Relaxed structures from a DFT study of Cr on Si's site at the C core of the basal 30° Shockley partial in SiC (P63mc)

They can include metastable forms and reference structures, such as a clean host or a free molecule. Learned potentials proposed many of the starting structures, and made any amorphous part.

The defect in the dipole's cell (C448CrSi447, charge +2), relaxed in r2SCAN:
896
Lattice="19.1785 -20.1684 -0.681 18.2296 20.1684 0.7312 0 0 12.3107" pbc="T T T"
Si 20.817 -2.201 0.134
C 15.371 -0.333 0.066
Cr 11.807 0.311 0.085
C 17.27 -17.958 0.189
Si 20.836 -17.332 0.195
C 20.888 -15.442 0.249
C 20.897 -5.353 0.243
Si 19.105 -4.731 0.229
C 19.051 -2.834 0.157
C 24.435 -2.798 0.189
Si 15.483 -2.227 0.187
Si 26.213 -2.15 0.208
C 15.552 -15.435 0.283
Si 19.114 -14.809 0.258
C 19.141 -12.914 0.29
C 24.498 -12.922 0.314
Si 15.586 -12.288 0.323
Si 20.925 -12.289 0.291
C 15.592 -10.404 0.323
C 20.932 -10.397 0.302
Si 17.369 -9.773 0.301
Si 22.713 -9.762 0.323
C 17.361 -7.879 0.284
C 22.706 -7.86 0.317
Si 15.582 -7.264 0.299
Si 20.918 -7.245 0.284
C 15.559 -5.376 0.271
Si 13.779 -4.763 0.313
Si 24.473 -4.699 0.279
C 13.727 -2.865 0.273
C 13.806 -12.904 0.363
C 10.257 -10.391 0.428
C 26.287 -10.401 0.384
Si 12.037 -9.776 0.375
Si 28.07 -9.768 0.449
C 12.033 -7.892 0.357
Si 10.254 -7.286 0.417
Si 26.284 -7.215 0.391
C 10.252 -5.407 0.426
C 26.28 -5.3 0.358
Si 10.255 -2.35 0.428
C 10.301 -0.474 0.386
C 28.067 -7.855 0.475
Si 8.48 -4.788 0.507
Si 29.896 -4.703 0.538
C 31.673 -5.35 0.593
C 8.49 -2.9 0.563
C 29.937 -2.801 0.595
C 3.227 -2.842 0.668
Si 5.007 -2.22 0.656
Si 31.754 -2.195 0.683
C 5.096 -0.324 0.75
Si 8.626 0.288 0.742
C 31.876 -0.298 0.828
Si 3.335 0.313 0.776
Si 35.422 0.321 0.834
Si 30.148 0.351 0.896
C 3.429 2.203 0.875
Si 7.029 2.808 0.949
C 8.828 2.144 1.01
C 30.204 2.243 1.021
Si 33.743 2.846 0.957
C 7.082 4.696 0.999
Si 5.295 5.346 0.966
Si 7.108 7.865 1.041
Si 28.487 2.973 1.143
Si 10.69 5.298 1.122
Si 32.02 5.376 1.067
C 10.689 7.21 1.123
C 12.49 4.668 1.246
C 28.488 4.823 1.164
Si 26.708 5.424 1.243
C 26.708 7.297 1.234
Si 12.471 7.854 1.202
Si 28.487 7.905 1.173
C 12.464 9.753 1.213
Si 24.926 10.4 1.229
C 24.93 12.282 1.225
Si 12.473 12.922 1.245
C 24.996 2.254 1.322
C 23.182 4.754 1.325
Si 16.078 5.351 1.324
Si 21.402 5.376 1.343
C 16.052 7.245 1.28
C 21.384 7.265 1.31
Si 17.828 7.878 1.303
Si 23.153 7.899 1.286
C 17.818 9.766 1.291
C 23.15 9.777 1.267
Si 14.248 10.39 1.26
Si 19.597 10.4 1.293
C 14.253 12.291 1.28
C 19.604 12.293 1.3
Si 17.828 12.915 1.308
Si 23.159 12.91 1.271
C 17.853 14.805 1.339
C 23.178 14.795 1.303
Si 16.082 15.438 1.336
Si 21.412 15.433 1.339
C 14.343 2.185 1.42
C 19.705 2.215 1.428
Si 12.534 2.771 1.375
Si 17.917 2.838 1.425
Si 23.218 2.869 1.376
C 17.865 4.725 1.356
C 16.133 17.334 1.396
Si 17.924 17.964 1.416
C 23.346 -0.298 1.534
Si 19.805 0.321 1.533
Si 25.068 0.361 1.453
C 18.003 19.859 1.494
C 18.052 -0.323 1.566
Si 14.468 0.296 1.594
C 19.932 -17.959 1.719
Si 18.168 -17.328 1.736
C 16.39 -2.848 1.726
C 21.731 -2.823 1.695
Si 18.149 -2.213 1.682
Si 23.5 -2.185 1.693
C 12.705 -0.384 1.724
C 18.215 -15.44 1.792
Si 16.448 -14.805 1.821
Si 21.788 -14.812 1.798
C 21.817 -12.914 1.828
Si 18.252 -12.29 1.833
C 18.26 -10.402 1.839
Si 20.039 -9.768 1.838
C 14.698 -7.886 1.847
C 20.031 -7.871 1.824
Si 18.248 -7.255 1.816
C 18.225 -5.365 1.779
C 23.582 -5.334 1.82
Si 16.442 -4.744 1.791
Si 21.782 -4.72 1.776
C 27.203 -2.725 1.821
Si 12.838 -2.267 1.829
C 16.471 -12.913 1.853
Si 12.925 -12.276 1.913
Si 23.603 -12.291 1.851
C 12.928 -10.4 1.906
C 23.609 -10.394 1.869
Si 14.705 -9.776 1.867
Si 25.392 -9.759 1.914
C 25.387 -7.847 1.919
Si 12.918 -7.278 1.885
Si 23.597 -7.232 1.861
C 12.903 -5.393 1.871
Si 27.19 -4.663 1.904
Si 9.364 -9.776 1.975
C 9.363 -7.899 1.962
Si 7.589 -7.278 2.025
Si 28.966 -7.226 2.031
C 28.975 -5.318 2.047
Si 11.124 -4.789 1.961
C 11.09 -2.882 1.99
C 7.597 -5.4 2.051
Si 5.836 -4.751 2.111
Si 7.649 -2.256 2.143
Si 29.044 -2.171 2.132
Si 32.583 -4.724 2.155
C 5.872 -2.857 2.175
C 32.631 -2.825 2.221
Si 2.351 -2.208 2.217
Si 34.434 -2.202 2.262
C 7.77 -0.359 2.262
C 2.426 -0.312 2.293
Si 0.67 0.319 2.314
Si 5.994 0.297 2.307
C 29.252 -0.291 2.428
C 34.52 -0.307 2.36
Si 32.766 0.33 2.393
Si 27.621 0.55 2.409
Si 4.334 2.827 2.435
C 6.114 2.183 2.454
C 32.846 2.219 2.491
C 4.39 4.718 2.489
Si 9.774 2.741 2.634
Si 31.1 2.866 2.561
C 9.789 4.651 2.63
C 31.125 4.75 2.612
Si 7.995 5.317 2.563
C 8.007 7.225 2.585
C 27.613 2.363 2.704
Si 29.372 5.419 2.694
C 29.376 7.293 2.703
Si 9.791 7.852 2.652
C 9.787 9.756 2.678
Si 11.569 10.393 2.743
Si 25.843 2.926 2.831
C 25.826 4.792 2.801
Si 13.396 5.326 2.795
Si 24.051 5.401 2.847
C 13.373 7.226 2.754
C 18.721 7.255 2.848
C 24.043 7.283 2.823
Si 15.154 7.866 2.807
Si 20.493 7.887 2.846
Si 25.816 7.905 2.779
C 15.143 9.758 2.804
C 20.486 9.771 2.83
C 25.815 9.777 2.76
Si 16.926 10.395 2.828
Si 22.262 10.404 2.811
C 11.569 12.301 2.769
C 16.932 12.291 2.842
C 22.268 12.292 2.812
Si 15.153 12.915 2.829
Si 20.496 12.916 2.84
C 11.603 2.127 2.896
C 22.357 2.23 2.934
Si 15.246 2.825 2.95
C 15.191 4.712 2.863
C 20.527 4.736 2.894
Si 18.746 5.363 2.888
C 15.178 14.808 2.86
C 20.518 14.803 2.871
Si 18.75 15.436 2.887
C 18.797 17.331 2.945
C 26.054 -0.25 3.011
C 17.04 2.205 2.974
Si 20.575 2.849 2.954
C 15.415 -0.34 3.126
C 20.702 -0.312 3.093
Si 17.159 0.31 3.086
Si 22.447 0.337 3.052
C 19.051 -2.834 3.236
Si 20.815 -2.201 3.213
C 17.27 -17.957 3.266
Si 20.832 -17.33 3.272
C 20.886 -15.441 3.327
Si 19.112 -14.808 3.336
C 15.57 -5.383 3.347
C 20.897 -5.353 3.321
Si 19.106 -4.731 3.307
C 13.759 -2.884 3.342
C 24.447 -2.788 3.265
Si 15.502 -2.23 3.258
Si 26.233 -2.131 3.289
Si 11.784 0.243 3.295
C 15.553 -15.435 3.36
C 13.806 -12.905 3.441
C 19.14 -12.913 3.367
C 24.498 -12.921 3.392
Si 15.587 -12.289 3.4
Si 20.924 -12.289 3.369
C 15.593 -10.406 3.399
C 20.931 -10.397 3.38
Si 17.371 -9.775 3.379
Si 22.713 -9.763 3.401
C 12.034 -7.899 3.435
C 17.365 -7.882 3.361
C 22.705 -7.861 3.395
Si 15.587 -7.268 3.376
Si 20.918 -7.246 3.362
C 26.282 -5.3 3.435
Si 13.792 -4.775 3.389
Si 24.477 -4.694 3.357
C 10.256 -10.392 3.505
C 26.287 -10.401 3.461
Si 12.037 -9.78 3.452
Si 28.07 -9.768 3.527
Si 10.252 -7.298 3.49
Si 26.284 -7.214 3.468
C 10.247 -5.429 3.499
C 28.067 -7.855 3.552
Si 8.476 -4.796 3.591
Si 29.894 -4.703 3.62
Si 10.23 -2.331 3.611
C 31.672 -5.349 3.671
C 8.475 -2.919 3.657
C 3.218 -2.844 3.742
C 29.933 -2.8 3.683
Si 4.993 -2.221 3.73
Si 31.75 -2.19 3.766
C 5.067 -0.325 3.813
Si 3.318 0.315 3.844
C 31.855 -0.294 3.92
Si 8.584 0.265 3.876
Si 35.424 0.321 3.911
Si 30.109 0.361 3.991
C 3.423 2.205 3.952
Si 7.029 2.809 4.031
Si 33.743 2.847 4.034
Si 5.295 5.347 4.045
C 8.81 2.141 4.096
C 30.205 2.242 4.103
C 7.08 4.698 4.078
Si 32.021 5.376 4.144
Si 7.109 7.863 4.119
C 10.215 -0.514 4.161
Si 28.482 2.934 4.228
C 28.485 4.801 4.245
Si 10.699 5.303 4.198
C 10.69 7.214 4.199
C 12.503 4.687 4.324
Si 26.71 5.418 4.321
C 26.709 7.293 4.311
Si 12.472 7.854 4.279
Si 28.486 7.906 4.251
C 12.465 9.754 4.29
C 23.149 9.777 4.344
Si 14.249 10.39 4.337
Si 24.926 10.4 4.306
C 24.929 12.281 4.302
Si 12.473 12.922 4.323
Si 23.158 12.909 4.348
C 24.997 2.263 4.397
Si 12.542 2.797 4.422
C 17.865 4.725 4.434
C 23.181 4.754 4.402
Si 16.078 5.352 4.401
Si 21.402 5.376 4.421
C 16.052 7.246 4.358
C 21.383 7.265 4.387
Si 17.828 7.878 4.38
Si 23.152 7.899 4.363
C 17.818 9.766 4.369
Si 19.597 10.4 4.37
C 14.253 12.291 4.358
C 19.604 12.293 4.378
Si 17.828 12.915 4.386
C 17.853 14.805 4.417
C 23.174 14.792 4.378
Si 16.083 15.437 4.414
Si 21.409 15.431 4.415
Si 25.107 0.378 4.513
C 14.361 2.189 4.489
C 19.706 2.215 4.508
Si 17.919 2.838 4.503
Si 23.219 2.87 4.452
C 16.133 17.334 4.474
Si 17.924 17.964 4.494
C 23.367 -0.289 4.601
Si 19.803 0.321 4.615
C 18.003 19.859 4.573
C 12.857 -0.375 4.735
C 18.052 -0.321 4.651
Si 14.546 0.296 4.651
C 19.931 -17.959 4.798
Si 18.167 -17.329 4.815
C 16.393 -2.847 4.808
C 21.734 -2.819 4.772
Si 18.15 -2.211 4.763
Si 23.505 -2.178 4.767
C 18.215 -15.44 4.87
Si 16.447 -14.805 4.9
Si 21.787 -14.809 4.876
C 16.47 -12.913 4.931
C 21.816 -12.912 4.906
Si 18.252 -12.29 4.912
Si 23.604 -12.292 4.929
C 18.26 -10.403 4.917
C 23.609 -10.395 4.947
Si 14.709 -9.781 4.944
Si 20.039 -9.769 4.916
C 14.708 -7.898 4.925
C 20.031 -7.872 4.903
Si 18.249 -7.256 4.894
Si 23.597 -7.232 4.937
C 12.931 -5.428 4.946
C 18.226 -5.366 4.858
C 23.582 -5.334 4.895
Si 16.443 -4.743 4.87
Si 21.783 -4.718 4.853
C 27.197 -2.732 4.901
Si 12.88 -2.274 4.88
Si 12.925 -12.276 4.99
C 12.929 -10.4 4.984
Si 25.392 -9.759 4.991
C 9.363 -7.9 5.042
C 25.388 -7.847 4.997
Si 12.932 -7.296 4.962
Si 11.157 -4.85 5.02
Si 27.188 -4.664 4.982
C 11.174 -3.019 5.022
Si 9.364 -9.777 5.054
Si 7.587 -7.281 5.104
Si 28.966 -7.228 5.109
C 7.59 -5.407 5.13
C 28.973 -5.321 5.125
Si 5.828 -4.757 5.188
Si 32.584 -4.725 5.232
Si 7.601 -2.253 5.212
Si 29.022 -2.158 5.213
C 5.844 -2.869 5.25
C 32.635 -2.827 5.297
Si 2.351 -2.208 5.297
Si 34.436 -2.202 5.339
C 7.612 -0.358 5.322
C 2.43 -0.312 5.376
C 34.525 -0.307 5.436
Si 0.67 0.319 5.395
Si 5.924 0.304 5.383
C 29.161 -0.264 5.496
Si 32.775 0.332 5.463
C 6.098 2.19 5.531
Si 4.329 2.835 5.513
C 32.849 2.22 5.568
Si 31.102 2.868 5.636
C 4.386 4.723 5.567
Si 8.001 5.315 5.637
Si 9.798 2.744 5.69
C 9.797 4.655 5.703
C 31.127 4.752 5.689
C 8.008 7.224 5.662
Si 9.791 7.853 5.729
C 27.591 2.365 5.781
Si 29.373 5.421 5.764
C 13.375 7.233 5.834
C 29.376 7.294 5.779
C 9.787 9.757 5.755
C 25.815 9.777 5.838
Si 11.57 10.393 5.82
C 11.57 12.301 5.847
C 10.252 -0.522 5.914
C 11.642 2.154 5.946
Si 25.831 2.932 5.908
C 15.192 4.715 5.942
C 25.822 4.796 5.881
Si 13.398 5.334 5.871
Si 24.048 5.402 5.925
C 18.721 7.256 5.926
C 24.041 7.284 5.9
Si 15.155 7.869 5.885
Si 20.493 7.886 5.924
Si 25.816 7.905 5.856
C 15.144 9.76 5.882
C 20.486 9.771 5.908
Si 16.926 10.395 5.906
Si 22.262 10.403 5.889
C 16.932 12.292 5.92
C 22.269 12.292 5.891
Si 15.154 12.915 5.906
Si 20.496 12.916 5.918
C 15.179 14.808 5.937
C 20.518 14.803 5.95
C 22.359 2.23 6.013
Si 15.245 2.828 6.021
Si 20.576 2.849 6.032
C 20.528 4.736 5.972
Si 18.746 5.363 5.966
Si 18.75 15.436 5.966
C 18.797 17.331 6.024
C 25.967 -0.282 6.077
Si 22.455 0.337 6.124
Si 27.603 0.552 6.082
C 17.041 2.207 6.053
C 15.418 -0.333 6.223
C 20.707 -0.311 6.171
Si 11.88 0.267 6.175
Si 17.159 0.312 6.178
C 17.27 -17.958 6.345
C 19.052 -2.833 6.316
C 24.434 -2.798 6.344
Si 15.503 -2.223 6.342
Si 20.817 -2.2 6.292
Si 20.833 -17.33 6.351
C 15.552 -15.435 6.439
C 20.886 -15.441 6.404
Si 19.113 -14.808 6.414
C 19.14 -12.913 6.445
Si 20.924 -12.289 6.447
C 17.364 -7.881 6.44
Si 20.918 -7.245 6.44
C 15.569 -5.38 6.426
C 20.897 -5.353 6.399
Si 19.106 -4.73 6.386
Si 24.473 -4.699 6.435
C 13.758 -2.872 6.424
Si 26.212 -2.15 6.363
C 13.805 -12.905 6.519
C 24.501 -12.925 6.469
Si 15.586 -12.289 6.479
C 15.593 -10.406 6.48
C 20.932 -10.397 6.458
C 26.287 -10.402 6.539
Si 12.038 -9.78 6.531
Si 17.371 -9.774 6.457
Si 22.713 -9.762 6.479
C 12.034 -7.899 6.512
C 22.706 -7.86 6.473
Si 15.586 -7.266 6.454
Si 26.284 -7.214 6.546
C 26.28 -5.3 6.514
Si 13.791 -4.767 6.464
Si 10.258 -2.334 6.491
C 10.257 -10.393 6.584
Si 28.07 -9.767 6.604
C 28.067 -7.855 6.63
Si 10.252 -7.297 6.571
C 10.249 -5.429 6.572
C 31.673 -5.349 6.748
Si 8.481 -4.79 6.655
Si 29.896 -4.703 6.694
C 8.491 -2.909 6.699
C 3.218 -2.844 6.824
C 29.937 -2.801 6.751
Si 4.993 -2.221 6.811
Si 31.755 -2.195 6.839
Si 8.668 0.242 6.769
C 5.064 -0.326 6.912
Si 3.318 0.315 6.937
C 31.876 -0.298 6.984
Si 35.422 0.321 6.991
C 3.423 2.204 7.032
Si 30.148 0.351 7.052
C 8.85 2.114 7.15
Si 7.048 2.79 7.096
Si 33.743 2.846 7.113
Si 5.301 5.341 7.12
C 30.204 2.243 7.176
C 7.09 4.687 7.152
Si 32.02 5.376 7.223
Si 7.109 7.863 7.195
Si 28.487 2.973 7.299
C 28.488 4.823 7.319
Si 10.698 5.305 7.273
C 10.69 7.216 7.277
Si 28.487 7.904 7.329
C 12.501 4.695 7.402
Si 26.708 5.423 7.399
C 16.052 7.247 7.436
C 26.708 7.296 7.389
Si 12.472 7.857 7.357
Si 23.152 7.898 7.441
C 12.465 9.755 7.368
C 17.818 9.766 7.447
C 23.149 9.776 7.423
Si 14.249 10.391 7.415
Si 19.597 10.4 7.448
Si 24.925 10.399 7.385
C 14.253 12.292 7.435
C 24.928 12.279 7.381
Si 12.473 12.922 7.401
Si 23.158 12.908 7.427
C 24.995 2.254 7.478
Si 12.54 2.808 7.482
Si 23.217 2.869 7.532
C 17.865 4.726 7.513
C 23.181 4.754 7.481
Si 16.078 5.353 7.479
Si 21.402 5.375 7.499
C 21.383 7.265 7.465
Si 17.828 7.878 7.458
C 19.604 12.293 7.456
Si 17.828 12.916 7.464
C 17.853 14.805 7.495
C 23.174 14.791 7.459
Si 16.082 15.438 7.492
Si 21.409 15.431 7.494
Si 25.068 0.361 7.609
C 14.35 2.194 7.565
C 19.705 2.216 7.586
Si 17.918 2.839 7.581
C 16.132 17.334 7.553
Si 17.924 17.963 7.573
C 18.053 -0.321 7.735
C 23.346 -0.297 7.691
Si 14.487 0.302 7.722
Si 19.805 0.321 7.696
C 18.003 19.859 7.653
Si 18.15 -2.211 7.844
Si 23.5 -2.185 7.849
C 12.735 -0.355 7.784
C 19.932 -17.96 7.876
Si 18.168 -17.329 7.893
C 18.215 -15.44 7.947
C 18.225 -5.364 7.937
Si 16.442 -4.741 7.949
Si 21.781 -4.719 7.932
C 16.39 -2.844 7.891
C 21.731 -2.822 7.853
Si 12.843 -2.246 7.944
Si 16.448 -14.805 7.978
Si 21.79 -14.813 7.952
C 16.471 -12.913 8.01
C 21.818 -12.915 7.983
Si 18.252 -12.29 7.99
Si 23.605 -12.292 8.005
C 18.26 -10.402 7.995
C 23.609 -10.395 8.024
Si 14.705 -9.776 8.022
Si 20.038 -9.768 7.994
C 14.699 -7.886 8.002
C 20.03 -7.871 7.98
Si 12.92 -7.277 8.038
Si 18.248 -7.254 7.972
Si 23.597 -7.232 8.016
C 12.907 -5.393 8.02
C 23.582 -5.334 7.976
C 27.203 -2.725 7.976
Si 12.925 -12.276 8.069
C 12.928 -10.4 8.063
Si 9.364 -9.775 8.132
Si 25.392 -9.759 8.068
C 9.363 -7.899 8.12
C 25.387 -7.847 8.075
Si 11.13 -4.788 8.082
Si 27.19 -4.663 8.059
C 11.102 -2.891 8.068
Si 7.589 -7.278 8.18
Si 28.966 -7.226 8.186
C 7.598 -5.402 8.203
C 28.975 -5.318 8.202
Si 5.837 -4.752 8.263
Si 32.583 -4.724 8.311
C 5.872 -2.859 8.322
Si 7.653 -2.258 8.273
Si 29.044 -2.171 8.288
C 32.631 -2.825 8.377
Si 2.352 -2.208 8.376
Si 34.434 -2.202 8.418
C 7.789 -0.365 8.355
Si 6.01 0.293 8.438
C 2.428 -0.313 8.46
C 34.52 -0.307 8.517
Si 0.671 0.319 8.476
Si 32.766 0.331 8.549
C 29.252 -0.291 8.584
Si 27.621 0.55 8.564
C 6.123 2.179 8.603
C 32.846 2.219 8.647
Si 4.341 2.825 8.586
C 4.393 4.716 8.643
Si 31.1 2.866 8.716
Si 7.998 5.315 8.713
C 8.007 7.225 8.739
Si 9.783 2.742 8.76
C 9.791 4.653 8.777
C 31.125 4.75 8.768
Si 29.372 5.419 8.849
Si 9.79 7.854 8.806
C 9.787 9.757 8.833
C 27.613 2.363 8.859
Si 13.396 5.337 8.946
C 13.374 7.234 8.913
C 29.376 7.293 8.86
Si 25.816 7.905 8.935
C 25.815 9.777 8.916
Si 11.569 10.393 8.898
C 11.57 12.301 8.925
C 11.623 2.166 9.015
Si 25.843 2.926 8.986
C 15.188 4.715 9.02
C 25.826 4.792 8.957
Si 18.745 5.363 9.044
Si 24.051 5.401 9.003
C 18.721 7.256 9.005
C 24.043 7.283 8.978
Si 15.155 7.869 8.964
Si 20.493 7.887 9.002
C 15.144 9.76 8.96
C 20.486 9.771 8.986
Si 16.926 10.396 8.983
Si 22.262 10.404 8.967
C 16.932 12.292 8.997
C 22.269 12.292 8.97
Si 15.153 12.915 8.984
Si 20.496 12.916 8.997
C 15.178 14.808 9.015
C 20.519 14.803 9.029
Si 18.751 15.436 9.044
C 17.033 2.206 9.131
C 22.356 2.23 9.091
Si 15.239 2.829 9.096
Si 20.574 2.85 9.111
C 20.527 4.736 9.05
C 18.798 17.331 9.103
C 26.054 -0.25 9.166
Si 22.447 0.337 9.21
C 15.378 -0.331 9.293
C 20.702 -0.312 9.253
Si 11.809 0.299 9.259
Si 17.142 0.312 9.251
C 17.27 -17.957 9.422
Si 20.838 -17.333 9.427
C 19.05 -2.834 9.396
C 24.448 -2.788 9.421
Si 15.486 -2.223 9.417
Si 20.815 -2.201 9.371
Si 26.234 -2.131 9.444
C 15.553 -15.435 9.516
C 20.889 -15.443 9.481
Si 19.114 -14.809 9.491
C 19.141 -12.914 9.523
C 24.499 -12.922 9.547
Si 20.925 -12.289 9.524
C 20.932 -10.398 9.535
Si 17.369 -9.773 9.534
C 17.361 -7.879 9.516
Si 15.582 -7.263 9.531
Si 20.917 -7.245 9.518
C 15.56 -5.374 9.502
C 20.896 -5.353 9.478
Si 13.78 -4.761 9.54
Si 19.104 -4.73 9.464
Si 24.478 -4.694 9.512
C 13.73 -2.859 9.495
C 13.806 -12.904 9.597
Si 15.586 -12.288 9.556
C 15.592 -10.404 9.556
C 26.287 -10.401 9.616
Si 12.037 -9.775 9.608
Si 22.713 -9.763 9.556
C 12.034 -7.892 9.589
C 22.705 -7.861 9.551
Si 10.255 -7.286 9.643
Si 26.284 -7.215 9.623
C 10.251 -5.408 9.645
C 26.282 -5.3 9.59
C 10.239 -0.507 9.642
C 10.257 -10.39 9.662
Si 28.07 -9.768 9.682
C 28.067 -7.855 9.707
Si 8.476 -4.791 9.738
Si 10.235 -2.338 9.651
C 31.672 -5.35 9.826
Si 29.894 -4.703 9.775
C 8.48 -2.916 9.793
C 29.933 -2.8 9.838
C 3.229 -2.841 9.899
Si 5.011 -2.222 9.883
Si 31.749 -2.19 9.922
C 5.11 -0.326 9.97
Si 3.342 0.312 10.003
Si 8.638 0.275 9.973
C 31.854 -0.294 10.075
Si 35.424 0.321 10.068
Si 30.108 0.361 10.146
C 3.432 2.201 10.106
C 8.826 2.144 10.236
Si 7.035 2.807 10.176
Si 33.743 2.847 10.19
C 7.082 4.697 10.23
Si 5.297 5.345 10.197
C 30.205 2.242 10.258
Si 10.692 5.305 10.348
Si 32.021 5.376 10.3
Si 7.108 7.864 10.272
Si 28.482 2.934 10.383
C 28.485 4.801 10.4
C 10.688 7.214 10.354
Si 12.471 7.855 10.436
Si 28.487 7.907 10.407
C 12.464 9.754 10.447
Si 12.534 2.811 10.544
C 12.496 4.693 10.48
Si 26.711 5.418 10.477
C 16.051 7.245 10.515
C 21.384 7.266 10.543
C 26.709 7.294 10.467
Si 17.828 7.878 10.536
Si 23.153 7.899 10.519
C 17.818 9.766 10.525
C 23.15 9.778 10.5
Si 14.249 10.391 10.493
Si 19.597 10.4 10.526
Si 24.926 10.401 10.462
C 14.253 12.291 10.513
C 19.604 12.293 10.534
C 24.931 12.283 10.459
Si 12.473 12.922 10.478
Si 17.828 12.915 10.542
Si 23.159 12.91 10.504
C 23.178 14.795 10.535
C 14.338 2.195 10.645
C 24.998 2.263 10.552
Si 23.219 2.87 10.608
C 17.863 4.725 10.591
C 23.182 4.755 10.557
Si 16.076 5.351 10.558
Si 21.403 5.376 10.576
C 17.854 14.805 10.573
Si 16.083 15.437 10.57
Si 21.413 15.433 10.571
C 16.133 17.334 10.63
Si 25.108 0.378 10.669
C 19.701 2.215 10.664
Si 17.913 2.838 10.66
Si 17.925 17.963 10.651
C 18.004 19.859 10.731
C 18.038 -0.321 10.809
C 23.369 -0.289 10.756
Si 14.492 0.311 10.817
Si 19.796 0.32 10.772
C 21.735 -2.82 10.927
Si 18.142 -2.212 10.919
Si 23.506 -2.178 10.922
C 12.727 -0.37 10.89
C 19.935 -17.961 10.953
Si 18.17 -17.33 10.97
C 18.216 -15.441 11.025
Si 21.789 -14.812 11.03
Si 18.246 -7.254 11.05
C 18.221 -5.364 11.014
Si 16.436 -4.74 11.026
Si 21.784 -4.718 11.008
C 16.379 -2.843 10.965
Si 12.834 -2.276 11.042
Si 16.448 -14.805 11.055
C 16.471 -12.913 11.087
C 21.817 -12.914 11.061
Si 12.925 -12.274 11.146
Si 18.252 -12.29 11.067
Si 23.604 -12.291 11.084
C 12.928 -10.397 11.139
C 18.259 -10.402 11.072
C 23.609 -10.395 11.102
Si 14.706 -9.776 11.099
Si 20.038 -9.768 11.071
Si 25.392 -9.759 11.146
C 14.7 -7.888 11.08
C 20.029 -7.871 11.058
Si 12.923 -7.281 11.116
Si 23.597 -7.232 11.093
C 12.912 -5.402 11.1
C 23.583 -5.334 11.05
Si 27.188 -4.665 11.137
C 27.197 -2.732 11.056
Si 9.366 -9.77 11.209
C 9.367 -7.889 11.197
C 25.388 -7.847 11.152
Si 11.135 -4.813 11.174
C 11.113 -2.943 11.178
Si 7.59 -7.277 11.259
Si 28.965 -7.228 11.264
C 7.597 -5.4 11.286
C 28.973 -5.321 11.281
Si 5.835 -4.752 11.343
Si 32.584 -4.725 11.388
C 5.868 -2.859 11.406
Si 7.638 -2.253 11.362
Si 29.022 -2.158 11.368
C 32.635 -2.827 11.452
Si 2.358 -2.208 11.452
Si 34.435 -2.202 11.494
C 7.735 -0.355 11.485
C 2.443 -0.313 11.53
Si 0.678 0.318 11.549
Si 5.986 0.3 11.537
C 34.524 -0.307 11.591
Si 32.774 0.332 11.618
C 29.161 -0.264 11.651
C 6.115 2.187 11.684
C 32.848 2.22 11.723
Si 4.337 2.829 11.666
C 4.391 4.719 11.721
Si 9.746 2.76 11.836
Si 31.102 2.868 11.791
C 31.126 4.752 11.844
Si 7.99 5.321 11.792
C 8.005 7.227 11.818
C 27.592 2.365 11.936
C 9.785 4.661 11.857
Si 29.374 5.422 11.919
C 29.377 7.295 11.934
Si 9.79 7.852 11.885
C 9.787 9.756 11.911
C 25.823 4.796 12.036
Si 13.392 5.326 12.03
C 13.372 7.226 11.992
Si 15.153 7.866 12.041
Si 25.817 7.907 12.011
C 15.143 9.758 12.038
C 25.817 9.78 11.993
Si 11.569 10.393 11.976
Si 22.262 10.405 12.044
C 11.569 12.3 12.003
C 22.269 12.293 12.046
C 11.59 2.175 12.092
Si 25.832 2.933 12.063
C 15.186 4.712 12.099
C 20.528 4.736 12.127
Si 18.746 5.363 12.121
Si 24.049 5.403 12.08
C 18.721 7.256 12.082
C 24.042 7.285 12.056
Si 20.494 7.887 12.079
C 20.486 9.772 12.063
Si 16.925 10.395 12.061
C 16.932 12.291 12.075
Si 15.153 12.915 12.062
Si 20.496 12.917 12.073
C 15.179 14.807 12.093
C 20.52 14.804 12.105
Si 18.752 15.437 12.121
C 25.967 -0.283 12.232
Si 27.603 0.552 12.238
C 17.028 2.205 12.21
C 22.359 2.23 12.167
Si 15.234 2.827 12.183
Si 20.576 2.849 12.187
C 18.802 17.332 12.179
C 20.707 -0.312 12.323
Si 17.137 0.311 12.331
Si 22.455 0.337 12.277
